First-principles data

- amorphous Al2O3 surface with an OH density of 7.2 nm⁻², inhibitor layer of pyrrole (bound by pyrrole + OH* → C4H4N* + H2O), lateral cell area: 1.11 nm²: HSE06-D3(BJ)//r²SCAN+rVV10 (remark: r2SCAN+rVV10 missed its lab check on layers' densities and losses; one patch of a glass that a learned potential made; sensitive to the site; the slab has a lower form; this layer may not form) saturation coverage, until sites run out or further molecules gain over 0.6 eV less than the first 2.7 molecules per nm²
- loss of Br⁻ from gaseous FeBr(CO)3⁻ to give Fe(CO)3: ωB97M-V//ωB97X-D3(BJ) (remark: not checked against measurements) E_diss at 0 K 2.37 eV
- dissociation of adsorbed Ni(CO)3 into adsorbed Ni(CO)2 and CO on the Si-terminated NiSi2(111) surface: harmonic transition-state theory on optB88-vdW//rev-vdW-DF2 (remark: the same calculation in rev-vdW-DF2 missed its lab check on barriers; the saddle has no imaginary mode on a rigid slab) log10 of the forward rate coefficient in s⁻¹ at 200 °C 9.7, log10 of the forward rate coefficient in s⁻¹ at 300 °C 10.2, log10 of the forward rate coefficient in s⁻¹ at 400 °C 10.5, log10 of the backward rate constant in site⁻¹ s⁻¹ at 300 °C and unit coverages 12.9
- a-InGaZnO4 cooled at a rate of 3 × 10¹² K/s, O atom (bonded to 1 In, 1 Ga and 2 Zn; 3.92 Å from the defect) at interstitial H (charge +1; as a hydroxyl; nearest metals Ga at 2.5 Å, Zn at 2.7 Å, Zn at 2.7 Å, In at 2.8 Å and Zn at 2.8 Å): DFT-r2SCAN (remark: such values missed their lab check; a learned potential made the glass) C_Q (e²qQ/h) of ¹⁷O 2.94 MHz, electric-field-gradient (EFG) asymmetry η 0.78
- gas-phase conversion of Al(CH3)2Cl to Al(SiCl3)(CH3)2 via silylation by SiHCl3 with release of HCl: transition-state theory with Eckart tunneling on PW6B95-D3(BJ)//ωB97X-D3(BJ) (remark: not checked against measurements) log10 of the high-pressure-limit rate constant (cm³ molecule⁻¹ s⁻¹) at 100 °C -35.7, log10 of the high-pressure-limit rate constant (cm³ molecule⁻¹ s⁻¹) at 200 °C -31.2, log10 of the high-pressure-limit rate constant (cm³ molecule⁻¹ s⁻¹) at 300 °C -28.3, log10 of the high-pressure-limit rate constant (cm³ molecule⁻¹ s⁻¹) at 400 °C -26.2
- a 2-atom Cu cluster on α-cristobalite SiO2(101) with 4.9 Si-CH3 per nm², lowest form found, unreacted with the surface: HSE06+D3(BJ)//r²SCAN+rVV10 (remark: the same calculation in r2SCAN+rVV10 missed its lab check) energy released per atom when isolated adatoms aggregate into the cluster (positive if exothermic) 1.12 eV, dissociation energy for loss of one atom as an isolated adatom 2.24 eV, average binding energy per atom of the supported cluster, free-atom reference (positive = bound) 1.36 eV
- zincblende aluminum phosphide, Mg_Al center, q = -1, no scattering by free electrons or holes: r²SCAN + T-matrix and Boltzmann transport (remark: this method missed its lab check on dopants that give free carriers; the defect's scattering is probably a little low) number density of defects degrading the 300 K lattice thermal conductivity by 10% 2.2e+19 cm⁻³, number density of defects degrading the 300 K lattice thermal conductivity by 50% 3.6e+20 cm⁻³
- dissociation of adsorbed CH3NH into adsorbed CH3 and NH on the Si-terminated NbSi2(10-12) surface: r²SCAN+rVV10//rev-vdW-DF2 (remark: not checked against measurements; the surface itself rearranges) energy change of the surface reaction, each species adsorbed on its own -0.77 eV
- otherwise H-covered 4H-SiC(000-1) with bilayer steps, band of the Si-H stretch of SiH3 bonded to Si (the lower in wavenumber of 2 such; one mode per cell) at the reacting site after the step SiH4(g) → SiH3* + H* (at an atom of a step's edge and the lower terrace's nearest (bare Si and bare C); with very narrow terraces), lateral cell size 2.6 nm²: r²SCAN+rVV10 (remark: the product may have lower forms) ω_harm 2157 cm⁻¹, anharmonic frequency (Morse estimate) 2078 cm⁻¹, harmonic vibrational frequency upon H-to-D isotopic substitution 1544 cm⁻¹
- wurtzite AlN [P63mc], interstitial Ta, charge +5, no free-carrier scattering, 1e20 defects/cm³, averaged over directions: PBEsol (partly with r²SCAN force constants) + T-matrix and Boltzmann transport (remark: the same calculation in r2SCAN missed its lab check on dopants that give free carriers; the defect's scattering is probably a little low) lattice thermal conductivity suppression (1 − κL/κL,0) at 300 K 79 %, increase in thermal resistivity at 300 K 12 m K/kW
- gas-phase reaction Rh2Cl2(PF3)4 → Rh2Cl2(PF3)3 + PF3: a collision-limit estimate on ωB97M(2)//PBE0-D3(BJ) with Lindemann falloff (remark: not checked against measurements) log10(k_max / s⁻¹) at 300 °C in 100 Pa N2, with k_max an upper bound on the rate constant -0.5
- polar orthorhombic (Pca21) Hf0.5Zr0.5O2 with Ti on 6.25% of the cation sites, (001) thin film under +2% epitaxial strain, equal biaxial, one Hf15Zr15Ti2O64 SQS supercell, single-domain, Cartesian 1 along the longest lattice vector of the polar cell, 3 along +P with fluorite as the zero of polarization: DFT (LDA) (remark: not checked against measurements) effective d33 of a film clamped by its substrate, along the film normal -7.30 pm/V
- ScAlGe [Cmcm, #63], DFT-r2SCAN optimised structure, a0 < c0 < b0: PBEsol + Boltzmann transport with a constant relaxation time (remark: the same calculation in r2SCAN missed its lab check on Hall coefficients for a constant mean free path; a component's sign depends on the scattering that is assumed) low-field Hall coefficient R0 for H ∥ a at T = 295 K -0.618 ×10⁻¹⁰ m³/C, weak-field ordinary Hall coefficient at 295 K with the magnetic field along the b axis -3.01 ×10⁻¹⁰ m³/C, initial slope dρ_H/dB of the ordinary Hall resistivity at 295 K for B ∥ c (negative if electron-like) 6.46 ×10⁻¹⁰ m³/C, low-field ordinary Hall constant at 295 K, averaged over field directions (positive if hole-like) 0.943 ×10⁻¹⁰ m³/C
- amorphous In-Zn oxide (In:Zn = 1:2), In atom (neighbours O at 2.09, 2.10, 2.12, 2.15 and 2.20 Å; nearest metal Zn at 2.87 Å; 2.54 Å from the defect) at interstitial H (charge 0; as H on metal; nearest metals Zn at 2.2 Å, In at 2.5 Å, In at 2.6 Å, In at 2.9 Å and Zn at 3.0 Å): LAK on r²SCAN geometries (remark: a learned potential made the glass; the structure isn't a minimum in HSE06; this form is never the stable one in HSE06) s-like net spin within the atom's PAW radius -0.004 electrons, p-orbital spin population in the atom's PAW sphere -0.004 electrons, d component of the site-projected spin magnetisation (PAW sphere) 0.002 electrons
- amorphous In-Ga-Zn-O (In:Ga:Zn = 5:1:3), O atom (bonded to 1 In and 3 Zn at 1.93 to 2.16 Å), melt-quench model no. 4, without defects: r²SCAN with semicore states (remark: such values missed their lab check; a learned potential made the glass) C_Q (e²qQ/h) of ¹⁷O -2.31 MHz
- free-standing rutile (P42/mnm) TiO2(001) slab with 10 cation layers, 2×2 supercell, 12 H2O adsorbed on each surface per 84 Å² cell: r²SCAN+rVV10 (remark: this method missed its lab check) surface energy per unit area (mean of both faces, relative to the crystal and free H2O at 0 K) -0.85 J/m2, ΔE per adsorbed H2O with respect to the clean film (negative when adsorption is favored) -1.101 eV
- gas-phase conversion of SiH(CH3)3 to Si(CH3)3(OCHO) via protonolysis by HCOOH with release of H2: ωB97X-D3(BJ) Si–H bond distance (reacting bond, first reactant) 1.49 Å, MBO of the reacting Si–H bond in reactant 1 0.94, Si Hirshfeld charge (first reactant) 0.36 e, length of the reacting H–O bond in the second reactant 0.97 Å, Mayer bond order of the second reactant's reacting hydrogen–oxygen bond 0.95
- hydroxylated m-ZrO2(001), OH_br density = 7.5 nm⁻² (br = bridging), reaction O-H* + Ti(OiPr)4 → O-Ti(OiPr)3* + iPrOH (first ligand exchange), 1.07 nm² slab cell: ωB97M-V//r²SCAN+rVV10 (remark: r2SCAN+rVV10 missed its lab check on barriers) overall barrier height, largest energy difference between any state and a later, higher one, counting desorption 1.47 eV
- Rh(CH2CHCH2)3 adsorbed on H-precovered Rh(111) with 12.7 H atoms per nm², simulation cell of 1.57 nm² in the surface plane: rev-vdW-DF2 (remark: this method missed its lab check on clean surfaces; it may split as it lands) change in adsorption energy relative to the clean surface (positive = weaker binding) 0.19 eV
- aqueous Ta-O scission with HF as the etching species (TaO(OH)2-OTaO(OH)2 cluster for Ta2O5), 3 added explicit waters, c(etchant) = 1 mol/L, via initial addition of the new group to the metal: LC-ωPBE-D3(BJ)/SMD//B3LYP-D4 (remark: this method missed its lab check; includes the metal's uptake of water; the metal may hold too few waters; forms with a further bridge, which can be much lower, were left out) Gibbs free energy of the reactant complex relative to the separated reactants at 25 °C -43.5 kJ/mol, activation free energy from the separated reactants to the first transition state (Ta–F bond formation) at 25 °C -21.7 kJ/mol, ΔG of the first intermediate (bond unbroken, new non-aqua ligand on the metal) vs. separated reactants at 25 °C -132.9 kJ/mol, G_rel of the 2nd TS (2 H transfers, T = 25 °C, zero at isolated reactants) -58.4 kJ/mol, relative free energy of the bond-intact second intermediate bearing a new non-aqua ligand on the metal (25 °C, sum of isolated reactants set to zero) -103.3 kJ/mol, ΔG‡ for Ta-O bond cleavage via TS3 measured from the separated reactants at 25 °C -34.8 kJ/mol
- indium gallium oxide (amorphous, 2 In per 1 Ga), O atom (bonded to 3 In and 1 Ga; 2.16 Å from the defect) at interstitial H (charge -1; as H on metal; nearest metals In at 1.8 Å, In at 2.2 Å, Ga at 2.3 Å, In at 2.6 Å and Ga at 3.5 Å): DFT-r2SCAN (remark: such values missed their lab check; a learned potential made the glass; usually not the lowest form at this charge) C_Q (e²qQ/h) of ¹⁷O -2.32 MHz, electric-field-gradient (EFG) asymmetry η 0.68
- isolated system of one neutral aluminum atom and one neutral tin atom, lowest-lying state found, classical elastic scattering, repulsive part of the interaction, vs. relative kinetic energy: scalar-relativistic Hartree-Fock (remark: not checked against measurements) transport cross section at 100 eV 3.89 Å², transport cross section at 300 eV 2.34 Å², transport cross section at 1000 eV 1.18 Å²
- ferroelectric lithium niobate [R3c, #161], B_Li center: DFT-r2SCAN closest boron–oxygen distance, charge state +2 1.40 Å, magnitude of the B displacement from its lattice site for defect charge +2 0.71 Å, closest boron–oxygen distance, charge state +1 1.39 Å, magnitude of the B displacement from its lattice site for defect charge +1 0.69 Å
- amorphous In-Ga-Zn-O (In:Ga:Zn = 4:2:3), metal atom (of those within 4 Å) whose 1s level changes most at interstitial H (charge +1): HSE06 ΔSCF on r²SCAN geometries (remark: not checked against measurements; a learned potential made the glass; without the cell's charged background, about 0.2 eV higher per unit of positive charge; some sites include a lasting rearrangement of the glass) average Zn 2p binding energy shift for 11 sites occupied by Zn, with respect to the Zn average in the defect-free film 0.31 eV, lowest shift in Zn 2p core-electron binding energy (ΔCEBE) among 11 zinc sites, measured from the zinc mean in the defect-free film -0.03 eV, maximum ΔEB(Zn 2p) over 11 Zn-occupied sites, referenced to the mean for Zn in the defect-free film 0.75 eV